Computed values

With r²SCAN ΔSCF, we obtain for an In atom (neighbours O at 2.03, 2.10, 2.14, 2.19 and 2.24 Å; nearest metal Zn at 2.90 Å) in amorphous indium zinc oxide with an atomic In:Zn ratio of 1:3 (quenched structure 3, no defects) (remark: not checked against measurements; a learned potential made the glass) an indium 3d core-level binding energy minus its mean value in the film without defects of 0.01 eV.

Calculations on an In atom (with a share of the trapped electrons; neighbours O at 2.15, 2.17, 2.24, 2.24 and 2.62 Å; nearest metal In at 2.76 Å; 2.96 Å from the defect) at interstitial H (charge -1; as a hydroxyl; nearest metals In at 2.5 Å, In at 2.6 Å, In at 2.6 Å, In at 2.7 Å and In at 3.0 Å) in amorphous indium zinc oxide with an atomic In:Zn ratio of 5:1 with LAK ΔSCF on r²SCAN geometries (remark: not checked against measurements; a learned potential made the glass; it may ionize in a larger cell; metals trap two of the electrons, and in HSE06 such forms are almost never as stable as charge +1; includes a lasting rearrangement of the glass; without the cell's charged background, about 0.2 eV higher per unit of positive charge) yield an indium 3d core-level binding energy minus its mean value in the film without defects of -0.31 eV.

Calculations on an In atom (neighbours O at 2.08, 2.11, 2.19, 2.23, 2.46 and 2.48 Å; nearest metal Ga at 3.17 Å; 2.74 Å from the defect) at interstitial H (charge +1; as a hydroxyl; nearest metals In at 2.7 Å, In at 2.8 Å, In at 2.8 Å, In at 3.0 Å and In at 3.0 Å) in amorphous indium gallium oxide with an atomic In:Ga ratio of 3:1 with HSE06 ΔSCF on r²SCAN geometries (remark: not checked against measurements; a learned potential made the glass; includes a lasting rearrangement of the glass; without the cell's charged background, about 0.2 eV higher per unit of positive charge) yield an indium 3d core-level binding energy minus its mean value in the film without defects of 0.51 eV.

With PBEsol ΔSCF on r²SCAN geometries, we obtain for a defect pair of a copper-on-zinc substitution and an indium-on-zinc substitution in zinc oxide (ZnO) (charge 0, atom: In with 4 O at 2.03 to 2.12 Å, part of the defect) (remark: such values missed their lab check, which had only other elements) a ΔEB(In 3d) relative to In_Zn (q = +1) of -0.61 eV.

With r²SCAN ΔSCF, we obtain for an In atom (with a share of the trapped electrons; neighbours O at 2.11, 2.18, 2.19, 2.44 and 2.58 Å; nearest metal Ga at 2.72 Å; 1.71 Å from the defect) at an O vacancy (charge 0; the missing O was bonded to 2 In and 1 Ga; nearest metals Ga at 1.6 Å, In at 1.7 Å, In at 2.5 Å, In at 3.5 Å and In at 3.5 Å) in a-InGaZnO4 (cooling rate 270 K/ps) (remark: not checked against measurements; a learned potential made the glass) an indium 3d core-level binding energy minus its mean value in the film without defects of -0.03 eV.

Calculations on an In atom (neighbours O at 2.04, 2.10, 2.12 and 2.23 Å; H at 1.77 Å; nearest metal Zn at 2.99 Å; 1.77 Å from the defect) at an O vacancy holding one H (charge +1; as H on metal; the missing O was bonded to 4 In; nearest metals In at 2.0 Å, In at 2.3 Å, In at 2.4 Å, In at 2.4 Å and In at 3.4 Å) in a-InGaZnO (In:Ga:Zn = 3:1:2) with HSE06 ΔSCF on r²SCAN geometries (remark: not checked against measurements; a learned potential made the glass; the structure isn't a minimum in HSE06; includes a lasting rearrangement of the glass; without the cell's charged background, about 0.2 eV higher per unit of positive charge) yield an indium 3d core-level binding energy minus its mean value in the film without defects of 0.12 eV.

Calculations on an In atom (neighbours O at 2.06, 2.08, 2.11 and 2.32 Å; H at 1.85 Å; nearest metal Ga at 3.14 Å; 1.84 Å from the defect) at an O vacancy holding one H (charge -1; as H on metal; the missing O was bonded to 4 In; nearest metals In at 1.9 Å, In at 2.4 Å, In at 2.7 Å, In at 2.9 Å and In at 3.5 Å) in amorphous In-Ga-Zn oxide (In:Ga:Zn = 2:1:1) with HSE06 ΔSCF on r²SCAN geometries (remark: not checked against measurements; a learned potential made the glass; it may ionize in a larger cell; metals trap two of the electrons, and in HSE06 such forms are almost never as stable as charge +1; without the cell's charged background, about 0.2 eV higher per unit of positive charge) yield an indium 3d core-level binding energy minus its mean value in the film without defects of 0.16 eV.

Calculations on an In atom (with a share of the trapped electrons; neighbours O at 2.10, 2.24, 2.32, 2.39 and 2.43 Å; nearest metal In at 2.83 Å; 2.41 Å from the defect) at interstitial H (charge -1; as a hydroxyl; nearest metals Ga at 2.3 Å, In at 2.4 Å, In at 2.6 Å, Zn at 2.7 Å and In at 2.9 Å) in a-InGaZnO (In:Ga:Zn = 2:1:2) with r²SCAN ΔSCF (remark: not checked against measurements; a learned potential made the glass; metals trap two of the electrons, and in HSE06 such forms are almost never as stable as charge +1; without the cell's charged background, about 0.2 eV higher per unit of positive charge) yield an indium 3d core-level binding energy minus its mean value in the film without defects of -0.09 eV.

Calculations on Ga on In's site next to interstitial H in bixbyite In2O3 (space group Ia-3) (charge +1, on the In site with 6 O at 2.13 to 2.23 Å, atom: In with 6 O at 2.16 to 2.21 Å, 2.3 Å from the defect) with HSE06 ΔSCF on r²SCAN geometries (remark: such values missed their lab check, which had only other elements) yield a ΔEB(In 3d) relative to the same site in the perfect lattice of 0.58 eV and an In 3d core-level binding energy shift relative to the average over In sites in the perfect crystal of 0.60 eV.

With LAK ΔSCF on r²SCAN geometries, we obtain for an In atom (neighbours O at 2.06, 2.08, 2.10, 2.16 and 2.18 Å; nearest metal Zn at 2.90 Å; 2.93 Å from the defect) at an O vacancy (charge +2; the missing O was bonded to 3 In; nearest metals In at 2.1 Å, In at 2.3 Å, In at 2.9 Å, Zn at 2.9 Å and Zn at 3.1 Å) in amorphous indium zinc oxide with an atomic In:Zn ratio of 1:5 (remark: not checked against measurements; a learned potential made the glass; includes a lasting rearrangement of the glass; without the cell's charged background, about 0.2 eV higher per unit of positive charge) an indium 3d core-level binding energy minus its mean value in the film without defects of -0.48 eV.

Calculations on an In atom (neighbours O at 2.12, 2.15, 2.19, 2.20 and 2.35 Å; H at 1.97 Å; nearest metal Ga at 3.02 Å; 1.97 Å from the defect) at an O vacancy holding two H (charge 0; as two H on metals; the missing O was bonded to 1 In and 2 Ga; nearest metals Ga at 1.9 Å, In at 2.4 Å, In at 3.1 Å, Ga at 3.3 Å and Ga at 3.4 Å) in amorphous indium gallium oxide with an atomic In:Ga ratio of 1:2 with LAK ΔSCF on r²SCAN geometries (remark: not checked against measurements; a learned potential made the glass; includes a lasting rearrangement of the glass) yield an indium 3d core-level binding energy minus its mean value in the film without defects of -0.51 eV.

With LAK ΔSCF on r²SCAN geometries, we obtain for an In atom (with a share of the trapped electrons; neighbours O at 2.10, 2.11 and 2.16 Å; nearest metal Zn at 2.65 Å; 2.86 Å from the defect) at interstitial H (charge -1; as a hydroxyl; nearest metals In at 2.6 Å, In at 2.8 Å, Zn at 2.8 Å, In at 2.9 Å and Zn at 3.0 Å) in amorphous In-Ga-Zn oxide (In:Ga:Zn = 4:2:3) (remark: not checked against measurements; a learned potential made the glass; it may ionize in a larger cell; metals trap two of the electrons, and in HSE06 such forms are almost never as stable as charge +1; without the cell's charged background, about 0.2 eV higher per unit of positive charge) an indium 3d core-level binding energy minus its mean value in the film without defects of -0.89 eV.

With HSE06 ΔSCF on r²SCAN geometries, we obtain for an In atom (with a share of the trapped electrons; neighbours O at 2.08, 2.28, 2.32 and 2.46 Å; nearest metal Zn at 2.61 Å; 3.8 Å from the defect) at interstitial H (charge -1; as a hydroxyl; nearest metals Zn at 2.4 Å, In at 2.7 Å, In at 2.8 Å, Ga at 2.9 Å and In at 3.1 Å) in a-InGaZnO (In:Ga:Zn = 2:2:1) (remark: not checked against measurements; a learned potential made the glass; metals trap two of the electrons, and in HSE06 such forms are almost never as stable as charge +1; without the cell's charged background, about 0.2 eV higher per unit of positive charge) an indium 3d core-level binding energy minus its mean value in the film without defects of -0.56 eV.

Calculations on an In atom (neighbours O at 2.05, 2.14, 2.16, 2.19, 2.22 and 2.24 Å; nearest metal Ga at 2.91 Å; 3.42 Å from the defect) at an O vacancy (charge +2; the missing O was bonded to 1 In and 2 Ga; nearest metals Ga at 1.8 Å, In at 2.3 Å, Ga at 2.7 Å, Ga at 2.8 Å and In at 3.2 Å) in amorphous indium gallium oxide with an atomic In:Ga ratio of 1:1 with r²SCAN ΔSCF (remark: not checked against measurements; a learned potential made the glass; includes a lasting rearrangement of the glass; without the cell's charged background, about 0.2 eV higher per unit of positive charge) yield an indium 3d core-level binding energy minus its mean value in the film without defects of -0.64 eV.

With HSE06 ΔSCF on r²SCAN geometries, we obtain for an In atom (neighbours O at 2.17, 2.17, 2.19, 2.21, 2.21 and 2.24 Å; nearest metal Zn at 2.97 Å) in a-InGaZnO (In:Ga:Zn = 1:3:6) (quenched structure 1, no defects) (remark: not checked against measurements; a learned potential made the glass) an indium 3d core-level binding energy minus its mean value in the film without defects of -0.16 eV.

Calculations on an In atom (neighbours O at 2.12, 2.12, 2.14, 2.14 and 2.16 Å; nearest metal Zn at 3.07 Å; 2.2 Å from the defect) at an O vacancy (charge +2; the missing O was bonded to 2 In and 1 Ga; nearest metals In at 2.2 Å, Ga at 2.3 Å, In at 2.6 Å, In at 3.0 Å and Ga at 3.4 Å) in a-InGaZnO (In:Ga:Zn = 3:2:1) with LAK ΔSCF on r²SCAN geometries (remark: not checked against measurements; a learned potential made the glass; without the cell's charged background, about 0.2 eV higher per unit of positive charge) yield an indium 3d core-level binding energy minus its mean value in the film without defects of 0.36 eV.